First-principles data

beta-MnO₂, +2.25% uniaxial strain along [110], other dimensions held by DFT (PBEsol) -> mean nearest-neighbor separation 1.874 angstrom, shortest bond length from O to its first coordination sphere 1.866 angstrom, maximum first-shell bond length around oxygen 1.923 angstrom
RbAlSiO4 (space group P63), -1.5% uniaxial strain along [11-20] by DFT (PBE) -> volume 15.5 Å³/atom
GaAl2As3 (space group P3m1), +1.2% biaxial strain in the (0001) plane by GFN1-xTB (tight binding) -> volume 22.8 Å³/atom
ordered InSe₀.₅S₀.₅, 2D form by PBE+D3(BJ) (remark: doubtful) -> ionization potential 6.08 eV
Ag3Cu3Sn2 (space group Pmm2), +1.5% biaxial strain in the (100) plane by DFT (PBE) -> density of states N(E) averaged over approximately EF ± 0.2 eV 0.299 states/eV per atom, average in-plane stress (tensile positive) 0.946 GPa
MnFeNi₆ (space group Cmmm, no. 65), -1.5% biaxial strain in the (001) plane by DFT (PBEsol) -> total magnetic moment per atom 1.20 Bohr magnetons per atom
CoNi₂Pd (space group P3m1, no. 156) by DFT (PBEsol) -> calculated density 10.07 g cm⁻³, mean nearest-neighbor separation 2.460 angstrom, lattice parameter a 2.569 angstrom, c-axis lattice parameter 8.157 angstrom, mean Pd-site bond distance (CN = 12) 2.592 angstrom
Cs2ScTa2O8 (space group P4/mmm) by SevenNet-0 (machine-learned potential) -> volume 17.6 Å³/atom